DFT results

tetragonal CaIn2La4N2Sr (space group I4/mmm, #139)
functional: PET-MAD-S 1.6 (machine-learned potential)
volume: 26.5 Å³/atom

monoclinic As2PSc6Se3 (space group C2/m, #12)
functional: LDA
volume: 18.9 Å³/atom

PN2Br5 (space group P1)
functional: rVV10
mean electron effective mass: 1.14 m_e

rhombohedral In6GaAlP8 (indium gallium aluminum phosphide) (space group R3m, #160)
functional: HISS+SOC
computed band gap: 1.75 eV

orthorhombic intermetallic HfTi2Cr (space group Immm, #71)
functional: MACE-MPA-0 (machine-learned potential)
volume: 16.7 Å³/atom

tetragonal intermetallic Sc2Ag3 (space group I4/mmm, #139)
functional: PBEsol
density of states within about 0.2 eV of the Fermi level: 0.658 states/eV per atom
shear modulus (Hill average): 29.06 GPa
Young's modulus (Hill average): 79.33 GPa
elastic constant C11: 111.9 GPa
elastic constant C12: 102.3 GPa
elastic constant C13: 78.97 GPa

orthorhombic NS3Sc4 (space group Cmmm, #65)
functional: PBEsol
elastic Debye temperature: 609.2 K

CaOs2Al3 (space group P4/mmm)
functional: r2SCAN
remark: without LO-TO splitting
highest zone-center phonon frequency: 377 cm-1

monoclinic Rh3Pd2PtO6 (rhodium palladium platinum oxide) (space group C2/m, #12)
functional: HSE06
volume: 11.8 Å³/atom

trigonal Al3As4B3Sb2 (space group P3m1, #156), biaxially strained by -1.5% in the (0001) plane
functional: SG4
lowest optical phonon at the zone centre (negative if imaginary): 32.08 cm⁻¹

Ba2SrCaS4 (space group P2/m)
functional: PBEsol
static dielectric constant: 13.8

monoclinic AlAsGaInSb2 (space group Cc, #9)
functional: SCAN0
remark: doubtful: it includes the strain energy of another functional's geometry
energy of mixing from InGaAlAs3 and InGaAlSb3 in the Cc structure: 9.372 meV/atom

KLi2F3 (space group Immm)
functional: LDA
lowest optical phonon at the zone centre (negative if imaginary): 140.4 cm⁻¹

monoclinic NaInSe2 (sodium indium selenide) (space group C2, #5), in the NaInS2 lattice
functional: PBEsol
remark: without LO-TO splitting
highest zone-center phonon frequency: 256 cm-1

trigonal SrAl2C2 (strontium aluminum carbide) (space group P-3m1, #164)
functional: PET-MAD-S 1.6 (machine-learned potential)
elastic constant C44: 101.4 GPa
Poisson's ratio (Hill average): 0.155
longitudinal speed of sound in a polycrystal: 8.056 km/s
transverse speed of sound in a polycrystal: 5.147 km/s
elastic Debye temperature: 694.7 K

rhombohedral NaZr2BiTe2 (sodium zirconium bismuth telluride) (space group R-3m, #166)
functional: r2SCAN
lattice constant a: 4.214 Å
lattice constant c: 32.91 Å
density: 6.591 g/cm³
mean distance to the nearest neighbour: 3.001 Å
shortest distance from Na to its first shell of neighbours: 3.215 Å
longest distance from Na to its first shell of neighbours: 3.215 Å

rhombohedral AlHKSb (space group R3m, #160), biaxially strained by +2% in the (0001) plane
functional: HSE06
computed band gap: 2.41 eV

tetragonal Cu2CdPbTe4 (copper cadmium lead telluride) (space group I-42m, #121)
functional: MACE-MPA-0 (machine-learned potential)
lowest optical phonon at the zone centre (negative if imaginary): 36.33 cm⁻¹

Ta2Pd (space group P4/nmm)
functional: vdW-DF3-opt2
volume: 16.9 Å³/atom

tetragonal Br2F4GeRb2 (space group I4/mmm, #139), biaxially strained by +2.25% in the (100) plane
functional: r2SCAN
lowest optical phonon at the zone centre (negative if imaginary): 39.69 cm⁻¹
mean electronic relative permittivity: 2.217
long-wavelength refractive index (mean over directions): 1.489

tetragonal Li2HgSe2 (lithium mercury selenide) (space group I4/mmm, #139)
functional: LDA
computed band gap: 0.31 eV

tetragonal intermetallic HfZr4 (space group I4/m, #87)
functional: PET-OMat-S (machine-learned potential)
formation energy: 0.04 eV/atom

cubic intermetallic CoZn (space group Pm-3m, #221)
functional: HSE06
remark: doubtful
net magnetic moment: 0.92 μB/atom

orthorhombic AsGaInSb (space group I212121, #24)
functional: PBEsol
formation energy: -0.15 eV/atom